Simulation summary

rearranged OH-bearing amorphous SiO2 surface at an adsorbed HF coverage of 5.5 nm⁻², removal of one surface atom as SiF4(g), 1.45 nm^2 surface supercell by RPBE//r2SCAN+rVV10 (remark: not checked against measurements; a rebuilt layer, which a real surface needn't reach; an upper bound; one patch of a glass that a learned potential made) → energy cost of removal at the easiest site found, with any ligands abstracted from the surface 1.30 eV
monoclinic (P21/c) Hf0.25Zr0.75O2 with Gd on 12.5% of the cation sites and compensating vacancies on 3.12% of the O sites, stress-free, one quasi-random Zr21Hf7Gd4O62 cell by r2SCAN+rVV10 (remark: not checked against measurements; the polar phase is strongly distorted; a more distorted form of the stress-free polar phase is lower) → E − E_Pca2_1 -32.1 meV per formula unit
amorphous multicomponent oxide with In, Ga and Zn cations in a mole ratio of 2:3:1, O atom (bonded to 2 Ga and 1 Zn; to 2 Ga without the defect; 2.88 Å from the defect) at an O vacancy holding one H (charge -1; as H on metal; the missing O was bonded to 1 In, 2 Ga and 1 Zn; nearest metals Ga at 1.6 Å, Ga at 1.8 Å, Zn at 2.5 Å, In at 2.8 Å and Ga at 3.3 Å) by HSE06 on r2SCAN geometries (remark: such values missed their lab check; a learned potential made the glass; metals trap two of the electrons, and in HSE06 such forms are almost never as stable as charge +1) → oxygen-17 quadrupolar coupling C_Q -2.89 MHz
a Ga vacancy near the interface of SiO2 on the polar faces of Al0.25Ga0.75N, 3.9 Å into the Al0.25Ga0.75N from interface 2, the N face, (000-1), of Al0.25Ga0.75N against SiO2, at a site bonded to 4 N, Fermi level at the VBM of Al0.25Ga0.75N, against α-Ga by r²SCAN (remark: one site in one model; the defect moves or rebonds away from this site; includes a wider rearrangement of the stack; not converged with the cell's size; not checked against measurements) → defect formation energy in charge state +4 5.79 eV
three-reactant thermal ALD of tungsten on the W(110) facet, with a W(CH3)6 dose, then an O2 dose, then a H2 dose, doses: 10 Pa for 2 s then 100 Pa for 10 s then 100 Pa for 10 s, with 5 s purges by a mean-field microkinetic model on optB88-vdW//rev-vdW-DF2 (worse than guessing on published processes) (remark: this model missed its lab check; the model has no sink for the precursor's carbon, so any that stays limits growth; saturation is unsure, as dense layers rebuild the surface) → ALD window lower temperature limit, 50–400 °C scan 250 °C
porous organosilicate glass (SiCOH) with two methyl groups to three Si (modelled as Si27C18O45H54), one NO molecule, at one cell's lowest site, centred 3.07 Å from the nearest atom of the undisturbed glass, closest contact O to H 2.78 Å by rev-vdW-DF2 on r2SCAN+rVV10 geometries (remark: not checked against measurements; the glass is a bond-switching model; the search can miss sites where the gas takes an electron or reacts) → incorporation energy relative to the isolated gas species (negative if bound) -0.24 eV
adsorbed MoCl5 on Si-terminated Mo3Si(110) carrying 7.4 pre-adsorbed Cl per nm², cell cross-section 1.35 nm^2 by RPBE//rev-vdW-DF2 (remark: a rough estimate, and no saddle; the path's top lies elsewhere) → penetration barrier through the adlayer, relative to the gas-phase molecule 4.18 eV
pristine surface of amorphous Al2O3, C atom (bonded to H, 2 C and Ru; one of 10 alike) of intact adsorbed RuCp2, adsorbed at a surface density of 0.90 × 10¹⁴ per cm² by HSE06 ΔSCF on r2SCAN+rVV10 geometries (remark: not checked against measurements; one small patch, and a learned potential made the glass; a bond of the surface opens) → core-level C 1s binding-energy shift (relative to C bonded to H, 2 C and Ru in gaseous RuCp2) 1.81 eV